1. lutetium aluminum silicide (LuAl2Si2) [P-3m1, No. 164], +0.8% (0001) biaxial strain: hybrid DFT (HSE06) density of states within about 0.2 eV of the Fermi energy 0.248 states/eV per atom, strain-induced change in total energy 1.295 meV/atom, mean in-plane normal stress in the tension-positive convention 1.254 GPa
2. MgRhZn intermetallic [Imma, No. 74]: mBEEF density of states within about 0.2 eV of the Fermi energy 0.378 states/eV per atom
3. sodium gold fluoride (Na2AuF) [R-3m, No. 166]: r²SCAN-L density of states within about 0.2 eV of the Fermi energy 0.187 states/eV per atom, average vF 8.897 10⁵ m/s
4. Ti3WRu2 [P4/mmm]: r²SCAN+SOC density of states within about 0.2 eV of the Fermi energy 0.558 states/eV per atom
5. HfCuSn intermetallic [P63mc, No. 186], uniaxial strain ε = +1% along [1-100]: DFT (r2SCAN) density of states within about 0.2 eV of the Fermi energy 0.352 states/eV per atom, strain-induced change in total energy 0.924 meV/atom, uniaxial stress (tension positive) 1.590 GPa
6. Ti5Sn [Cmmm]: DFT (r2SCAN) density of states within about 0.2 eV of the Fermi energy 1.075 states/eV per atom
7. titanium oxide (Ti6O) [P-31m, No. 162]: MVS density of states within about 0.2 eV of the Fermi energy 0.617 states/eV per atom
8. yttrium zirconium fluoride (YZrF6) [Fm-3m, No. 225], uniaxial strain ε = +0.5% along [110]: DFT (PBEsol) density of states within about 0.2 eV of the Fermi energy 0.848 states/eV per atom, strain-induced change in total energy 0.001 meV/atom, uniaxial stress (tension positive) 0.013 GPa
9. HgNi intermetallic [Pm-3m, No. 221]: DFT-LDA density of states within about 0.2 eV of the Fermi energy 0.622 states/eV per atom, average vF 5.387 10⁵ m/s
10. SrNiAuZn intermetallic [R3m, No. 160]: DFT-LDA density of states within about 0.2 eV of the Fermi energy 0.452 states/eV per atom, average vF 5.438 10⁵ m/s
11. Ag2Al7 intermetallic [P-31m, No. 162]: hybrid DFT (HSE06) (remark: doubtful) density of states within about 0.2 eV of the Fermi energy 0.258 states/eV per atom
12. InAl2BSb4 [P3m1, No. 156]: TM density of states within about 0.2 eV of the Fermi energy 0.132 states/eV per atom
13. Ta2Ag [P4/nmm], on the lattice of Ta2Pd: HISS+SOC density of states within about 0.2 eV of the Fermi energy 0.440 states/eV per atom
14. TiNbWAg intermetallic [Pmmm, No. 47], using the TiNbWRu cell parameters: r²SCAN+SOC density of states within about 0.2 eV of the Fermi energy 0.798 states/eV per atom, average vF 3.919 10⁵ m/s
15. molybdenum sulfide (MoS3) [Imma, No. 74]: DFT-LDA density of states within about 0.2 eV of the Fermi energy 0.714 states/eV per atom
16. V5Ni intermetallic [P2/m, No. 10], +0.5% (001) biaxial strain: optB86b-vdW density of states within about 0.2 eV of the Fermi energy 1.261 states/eV per atom